| crystal | functional | Hirshfeld charge of Ti in the first product [e] | interatomic distance R(C-H) of the newly created bond in the second product [angstrom] | MBO of the newly formed C–H bond in product 2 | Hirshfeld partial charge q(C) in the second product [e] |
|---|---|---|---|---|---|
| gas-phase abstraction Ti(CH3)2Cp2 + CH3 → Ti(CH2)(CH3)Cp2 + CH4 | ωB97X-D3(BJ) | 0.31 | 1.10 | 1.00 | -0.17 |